PET-OMat-S (machine-learned potential) run on VTaFe2O8 (Amm2, orthorhombic) finished: polycrystalline shear wave velocity = 2.966 km s⁻¹, Debye temperature from elastic wave velocities = 418.3 K
GGA-PBE run on CrTiH (Amm2, orthorhombic) finished: polycrystalline shear wave velocity = 3.524 km s⁻¹, Debye temperature from elastic wave velocities = 543.3 K
GGA-PBEsol run on Mg4Te3S (Pm-3m) finished: polycrystalline shear wave velocity = 2.839 km s⁻¹, Debye temperature from elastic wave velocities = 325.2 K
MACE-MPA-0 (machine-learned potential) run on Cd2ZnMgO4 (Amm2, orthorhombic) finished: polycrystalline shear wave velocity = 2.162 km s⁻¹, Debye temperature from elastic wave velocities = 293.1 K
PET-OMat-S (machine-learned potential) run on Sn2Ni2CoS2 (C2/m, monoclinic) finished: polycrystalline shear wave velocity = 2.350 km s⁻¹, Debye temperature from elastic wave velocities = 307.7 K
SevenNet-l3i5 (machine-learned potential) run on Pt2Pd3NiSi3 (Amm2, orthorhombic) finished: polycrystalline shear wave velocity = 1.833 km s⁻¹, Debye temperature from elastic wave velocities = 255.9 K
PET-OMat-S+D3(BJ) (machine-learned potential) run on RbK2CsI2Br2 (I-4m2, tetragonal) finished: polycrystalline shear wave velocity = 1.328 km s⁻¹, Debye temperature from elastic wave velocities = 124.1 K
SevenNet-0 (machine-learned potential) run on Nb4P4SeS3 (C2, monoclinic) finished: polycrystalline shear wave velocity = 2.675 km s⁻¹, Debye temperature from elastic wave velocities = 346.4 K
SevenNet-l3i5 (machine-learned potential) run on Ba4F4I3Cl (I4mm) finished: polycrystalline shear wave velocity = 1.407 km s⁻¹, Debye temperature from elastic wave velocities = 150.5 K
PET-MAD-S 1.6 (machine-learned potential) run on ordered K4Sb0.5P2.5 (Amm2, orthorhombic) finished: polycrystalline shear wave velocity = 2.312 km s⁻¹, Debye temperature from elastic wave velocities = 242.3 K
MACE-MPA-0+D3(BJ) (machine-learned potential) run on MgTaVO6 (Amm2) finished: polycrystalline shear wave velocity = 2.144 km s⁻¹, Debye temperature from elastic wave velocities = 284.1 K
r2SCAN meta-GGA run on GaAlAg2Te4 (I-4, tetragonal) finished: polycrystalline shear wave velocity = 1.793 km s⁻¹, Debye temperature from elastic wave velocities = 191.2 K
DFT-LDA run on LaScTaNbO8 (C2) finished: polycrystalline shear wave velocity = 2.934 km s⁻¹, Debye temperature from elastic wave velocities = 430.4 K
PET-OMAD-S (machine-learned potential) run on Zn8SeS3Te4 (I-4m2, tetragonal) finished: polycrystalline shear wave velocity = 2.290 km s⁻¹, Debye temperature from elastic wave velocities = 264.6 K
MACE-MPA-0 (machine-learned potential) run on ScLuGeSiO7 (P1, triclinic) finished: polycrystalline shear wave velocity = 3.411 km s⁻¹, Debye temperature from elastic wave velocities = 486.9 K
PET-MAD-S 1.6 (machine-learned potential) run on CdCaY4Se8 (F-43m, cubic) finished: polycrystalline shear wave velocity = 1.780 km s⁻¹, Debye temperature from elastic wave velocities = 192.8 K